Computed values

rev-vdW-DF2 run on cluster of 3 manganese atoms on hydroxylated monoclinic HfO2(-111) with 2.3 terminal OH per nm² and 2.3 bridging OH per nm², lowest-energy isomer identified, without surface reaction (remark: the same calculation in r2SCAN+rVV10 missed its lab check) finished: island binding energy per atom with respect to well-separated adatoms (> 0 if bound) = 0.66 eV, Eb = (E_slab + n E_atom − E_cluster/slab)/n = 1.74 eV
HSE06 on r2SCAN+rVV10 geometries run on polar o-HfO2 with 6.25% of the cations replaced by Lu and 1.56% of the O sites left vacant as compensation, in-plane lattice fixed to the polar phase's (001) plane at -2% biaxial strain, most stable orientation of this phase, one Hf30Lu2O63 special quasirandom structure (remark: not checked against measurements) finished: calculated electronic band gap (counting any defect levels) = 4.99 eV
PBEsol on r2SCAN geometries run on RuAl (Pm-3m), Os migration by the vacancy mechanism, on Al's site, paired with a vacancy of Al, rich limits set by the pure elements or spontaneous vacancies, ignoring other compounds (remark: the same calculation in r2SCAN missed its lab check; an upper bound; a lower path may be missing; the vacancy wasn't relaxed in its final electronic state; diffusion in real samples may be far faster) finished: diffusion activation energy at the equilibrium vacancy concentration under Ru-rich conditions = 6.34 eV, diffusion activation energy at the equilibrium vacancy concentration under Al-rich conditions = 7.60 eV
LAK on r2SCAN geometries run on amorphous ternary oxide containing indium and zinc in a mole ratio of 1 to 5, Zn atom (bonded to 4 O; 2.68 Å from the defect) at interstitial H (charge +1; as a hydroxyl; nearest metals Zn at 2.3 Å, Zn at 2.4 Å, Zn at 2.6 Å, Zn at 2.7 Å and Zn at 2.8 Å) (remark: such values missed their lab check; a learned potential made the glass; includes a lasting rearrangement of the glass; the sign means little, as η is near 1) finished: QCC C_Q for Zn-67 = 11.7 MHz
ωB97M-V/SMD//B3LYP-D4 run on Si-N cleavage by F⁻(aq) + NH4⁺(aq) in Si(NH2)F2-N(SiH3)2 (SiN cluster model), with 3 extra water molecules treated explicitly, 1 mol L⁻¹ preassembled etchant, via an associative pathway (remark: this method missed its lab check) finished: electronic energy of the fourth transition state (hydrogen transfer) relative to the isolated reactants = -88.6 kJ mol⁻¹, electronic energy of INT4 (adduct) relative to the separated reactants = -103.3 kJ mol⁻¹, ΔE_elec(separated reactants → TS5, Si–N bond breaking) = -91.8 kJ mol⁻¹, Eel(product complex) − Eel(separated reactants) = -147.7 kJ mol⁻¹
r²SCAN run on C on the Si site at the tetragonal MoSi2(110)/O-terminated α-quartz SiO2(0001) coincidence interface, solute on an Si site 1.7 Å from the interface, one per 1.59 nm², 9:7 cell match, 19° rotation, SiO2 strain 4.4% and 4% (remark: not checked against measurements; an idealized interface, with no sites tried inside the SiO2; the partner has distorted) finished: ΔE_seg from a substitutional site in bulk MoSi2 (negative = attractive) = -1.56 eV
PBE0-D3(BJ)//ωB97X-D3(BJ) run on intermediate formed when TaF5 undergoes gas-phase ligand exchange with In(CH3)3 to yield Ta(CH3)F4 and In(CH3)2F, singlet, with both the reactant and the product bonds (remark: not checked against measurements) finished: H − H(separated reactants) at 298 K = -65.3 kJ mol⁻¹
RPBE at r2SCAN's lattice run on zinc-blende GaSb (F-43m), beryllium–tellurium defect pair (Be_Ga–Te_Sb), charge 0, C3v symmetry, local vibrational mode: the highest of 2, 2-fold degenerate finished: harmonic mode frequency ω (64-site supercell, Brillouin zone sampled at one point) = 469 cm-1
optB88-vdW//rev-vdW-DF2 run on SiBrI3/ZrSi2(021) (c < a < b setting, Si-terminated) (remark: the same calculation in rev-vdW-DF2 missed its lab check on binding energies; an adsorbed state has a lower form, perhaps behind a barrier; some starts fell apart, so it may be short-lived) finished: harmonic Gibbs free energy of adsorption at 10 Pa and 200 °C = 0.28 eV, harmonic Gibbs free energy of adsorption at 10 Pa and 300 °C = 0.53 eV, harmonic Gibbs free energy of adsorption at 10 Pa and 400 °C = 0.78 eV
r²SCAN run on amorphous ternary oxide containing gallium and zinc in a mole ratio of 1 to 1, Zn atom (bonded to 4 O; 3.49 Å from the defect) at an O vacancy holding one H (charge +1; as H on metal; the missing O was bonded to 2 Ga and 1 Zn; nearest metals Ga at 1.6 Å, Ga at 2.0 Å, Zn at 2.5 Å, Zn at 3.1 Å and Zn at 3.3 Å) (remark: such values missed their lab check; a learned potential made the glass; the sign means little, as η is near 1) finished: QCC C_Q for Zn-67 = -18.5 MHz, η (EFG) = 0.92
HSE06 run on h-BN (P63/mmc), carbon–vacancy defect pair (C_N–v_B), at the measured lattice, charge -1, spin 1/2, about C1 symmetry, nucleus: N with 2 B at 1.47 to 1.59 Å and 1 C at 1.59 Å, 1.59 Å from the atom with the most spin (remark: a lower, rearranged state exists) finished: ¹⁴N HFC principal value Aii (lowest in magnitude) = 4.58 MHz, intermediate-magnitude principal value of the ¹⁴N hyperfine tensor = -5.14 MHz, principal ¹⁴N hyperfine coupling constant of largest magnitude = -6.46 MHz, core polarisation term of the ¹⁴N isotropic HFCC = -2.31 MHz
rev-vdW-DF2//r2SCAN+rVV10 run on rutile TiO2(110) after surface fluorination to a terminal F coverage of 5.2/nm² and a bridging F coverage of 5.2/nm², etch step *TiF2 + *O + HF(g) + H2O(g) → *TiF2-F + *O-H + H2O(g) (HF splitting its H-F bond over TiF2 and O, with H2O as the proton's relay), site containing one Ti center with initial ligands O (1.86, 1.90, 1.90, 2.02 Å) and F (1.97, 1.97 Å), 1.15 nm² slab cell (remark: not checked against measurements; a better way to the gas may need less; sensitive to the slab's thickness; the product is barely a minimum; the surface is metastable, as it has a lower form) finished: desorption energy of the volatile product = 0.58 eV
r²SCAN run on Ti2N (P42/mnm), vacancy-assisted hafnium migration, substitutional on the Ti site, paired with V_Ti (remark: not checked against measurements; activation energies built on it missed their lab check) finished: diffusion barrier along [001] = 2.45 eV, upper bound on the migration barrier for three-dimensional diffusion = 2.48 eV, E_saddle,max (solute hops) − E_min (solute–vacancy pair) = 2.38 eV
HSE06 ΔSCF on r2SCAN+rVV10 geometries run on bare (0001) β-Si3N4, surface N atom (bonded to 2 Si, and to Zr of the adsorbate; 0.2 Å below the adsorbate-free surface's top heavy atom; one of 3 alike) beside intact adsorbed Zr(NEtMe)4, areal coverage of 0.67 per square nanometer (remark: its lab check passed, but had no case like this; the surface is metastable, as it has a lower form; partly dissociated, with a bond stretched by over 18%) finished: binding energy Eb of the nitrogen 1s level with respect to the vacuum level of the surface without adsorbates (calibrated to one measured line) = 401.95 eV, nitrogen 1s core-electron binding energy shift (ΔCEBE) from the same level in the substrate = -0.71 eV
ωB97M-V/C-PCM//B3LYP-D4 run on cleavage of the Si–O bond by aqueous OH⁻ in the SiF3-OSi(OH)3 cluster model of SiO2, 4 additional explicit water molecules, 1 M etchant, associative pathway, not the lowest path found (remark: this method missed its lab check; the vibrations don't confirm a saddle) finished: Gibbs energy of activation at 25 °C taken as the largest increase from the reactants or any preceding minimum = 67.6 kJ mol⁻¹
r2SCAN+rVV10//rev-vdW-DF2 run on the reaction IrF* → Ir* + F* on Al/Ir-terminated IrAl(110) precovered with 15.6 Al per nm², 1.02 nm² cell (remark: the same calculation in rev-vdW-DF2 missed its lab check on clean surfaces' barriers; the surface itself rearranges; no saddle, as the path falls straight to the products) finished: energy at the proposed path's maximum minus that of the non-interacting adsorbed products = 0.86 eV